DFT results

Q: What does DFT (LDA) give for wurtzite ZnO with Ti on 2.08% of the cation sites and compensating vacancies on 2.08% of the cation sites (stress-free, one quasi-random Zn46TiO48 cell, single domain) (remark: the same calculation in r2SCAN+rVV10 missed its lab check)?
A: The piezoelectric modulus d<sub>33</sub> is 12.3 pm/V, the piezoelectric modulus d<sub>31</sub> is -6.3 pm/V, the piezoelectric modulus d<sub>15</sub> is -14.3 pm/V and the effective piezoelectric coefficient d33,f of a clamped film along c is 5.78 pm/V.

Task: estimate the r2SCAN+rVV10 result for Y,Ta-codoped polar orthorhombic HfO<sub>2</sub> (Pca2₁) with 12.5% Y and 12.5% Ta on the cation sites (fully relaxed, one Hf<sub>24</sub>Y<sub>4</sub>Ta<sub>4</sub>O<sub>64</sub> special quasirandom structure (SQS), single-domain, x_1 along the long axis and x_3 along P, with P referenced to fluorite) (remark: not checked against measurements).
Answer: piezoelectric modulus d<sub>33</sub> -2.5 pm/V, piezoelectric modulus d<sub>31</sub> -3.4 pm/V, piezoelectric modulus d<sub>32</sub> -1.7 pm/V, piezoelectric modulus d<sub>15</sub> -2.9 pm/V, piezoelectric modulus d<sub>24</sub> 7.6 pm/V and effective piezoelectric coefficient d33,f of a clamped film along c -4.11 pm/V

Q: What does r2SCAN+rVV10 give for Li-P co-doped wurtzite AlN with 16.7% Li and 16.7% P on the cation sites (fully relaxed, single Al<sub>32</sub>Li<sub>8</sub>P<sub>8</sub>N<sub>48</sub> SQS, single domain) (remark: this method missed its lab check)?
A: The piezoelectric modulus d<sub>33</sub> is 8.1 pm/V, the piezoelectric modulus d<sub>31</sub> is -2.3 pm/V, the piezoelectric modulus d<sub>15</sub> is -1.5 pm/V and the effective piezoelectric coefficient d33,f of a clamped film along c is 6.51 pm/V.

Task: estimate the DFT-PBEsol result for the polar Pca2₁ phase of Hf<sub>0.5</sub>Zr<sub>0.5</sub>O<sub>2</sub> with 18.8 cat.% Ti (fully relaxed, one Hf<sub>13</sub>Zr<sub>13</sub>Ti<sub>6</sub>O<sub>64</sub> special quasirandom structure (SQS), single-domain, x_1 along the long axis and x_3 along P, with P referenced to fluorite) (remark: not checked against measurements; uncertain, as one strain is very soft).
Answer: piezoelectric modulus d<sub>33</sub> -3.8 pm/V, piezoelectric modulus d<sub>31</sub> -14.9 pm/V, piezoelectric modulus d<sub>32</sub> -3.3 pm/V, piezoelectric modulus d<sub>15</sub> -14.4 pm/V and piezoelectric modulus d<sub>24</sub> 9.4 pm/V